Simulation summary

formula & symmetry & system & functional & remark & substitution energy [eV] \\
\hline
TiIr2Al & I4/mmm & Ag substituting for Ir, 1 in 16 & optB88-vdW & doubtful: it includes the strain energy of another functional's geometry & 2.36 \\
TaS$_2$ & R$\bar{3}$m & Ta-site Cu, 1 of 8 replaced & HSE06 & doubtful: it includes the strain energy of another functional's geometry & 3.44 \\
Mo$_4$C$_3$Si & Pmm2 & Si-site Ga, 1 of 4 replaced & LDA & doubtful: it includes the strain energy of another functional's geometry & 1.41 \\
CuAgSr$_6$ & P$\bar{3}$1c & Ag-site Pd, 1 of 4 replaced & PBEsol & - & -0.92 \\
anti-ThCr2Si2-type BiLa$_2$O$_2$ & - & Bi-site Li, 1 of 5 replaced & r2SCAN & - & 1.24 \\
tetragonal MoBaO$_4$ & - & Ba-site Na, 1 of 4 replaced & LDA & doubtful: it includes the strain energy of another functional's geometry & 6.02 \\
Ru$_3$Nb$_2$Ca & P4/mmm & Ru-site Ir (14-fold site), 1 of 12 replaced & AM05 & doubtful: it includes the strain energy of another functional's geometry & -0.04 \\
Mo3VSe8 & P-6m2 & Ga substituting for Mo (site 2 of 2), 1 in 9 & SevenNet-0 (machine-learned potential) & doubtful: it includes the strain energy of another functional's geometry & 2.23 \\
TiNb$_2$C$_3$ & C2/m & C-site O (site 1 of 2), 1 of 18 replaced & optPBE-vdW & doubtful: it includes the strain energy of another functional's geometry & -3.47 \\
La$_2$BaTe$_4$ & Cmcm & Te-site Bi (next to 2 Ba and 2 La), 1 of 16 replaced & AM05 & doubtful: it includes the strain energy of another functional's geometry & 2.46 \\
Al$_5$In$_2$As$_5$Sb$_2$ & Cm & In-site Sn (site 2 of 2), 1 of 6 replaced & HSE06 & doubtful: it includes the strain energy of another functional's geometry & 1.50 \\
Ga$_3$Fe$_{13}$ & Amm2 & Ga-site Cd (next to 12 Fe and 2 Ga), 1 of 6 replaced & PET-OMat-S (machine-learned potential) & - & 1.78 \\